Simulation summary

LC-ωPBE-D3(BJ)/SMD//B3LYP-D4 predicts that water-induced Ge–N bond breaking at an oxidized germanium nitride surface under aqueous conditions (cluster model: GeF3-NHGe(OH)3) (associative pathway in pure water, 3 extra explicit H2O) (remark: this method missed its lab check) has a Gibbs energy of the fourth intermediate relative to the separated reactants (adduct, 25 °C) of -53.8 kJ/mol, a Gibbs energy of the fifth transition state relative to the separated reactants (Ge-N breaks, 25 °C) of -9.4 kJ/mol and a Gibbs energy of the product complex relative to the separated reactants (25 °C) of -69.8 kJ/mol.
ωB97M-V/SMD//B3LYP-D4 gives silicon–silicon bond cleavage of SiF3–SiF3 by F⁻ in water, modelling silicon (explicit solvation by 3 further H2O, 1 mol dm⁻³ etchant, by an associative mechanism) (remark: this method missed its lab check) a Gibbs energy of the fourth intermediate relative to the separated reactants (with the bond broken and a new group on the center, 25 °C) of -45.9 kJ/mol and a Gibbs energy of the product complex relative to the separated reactants (25 °C) of -171.8 kJ/mol.